First-principles data

At the HSE level, substitutional Na on the Mg site adjacent to substitutional Na on the Mg site in MgO in Fm-3m (charge -1, spin 1/2, about C2v symmetry, nucleus: Mg with 6 O at 2.07 to 2.19 Å, 2.19 Å from the atom with the most spin, mean of 2 alike) (remark: HSE06, which gave the structure, may spread the hole too far) shows a ²⁵Mg nuclear quadrupole coupling constant of 4.24 MHz, a η of 0.02, a N↑ − N↓ in the atom's Voronoi cell of -0.004 electrons, a l = 0 projected spin population in the atom's PAW sphere of -0.001 electrons and a PAW-sphere p spin population of the atom of -0.001 electrons.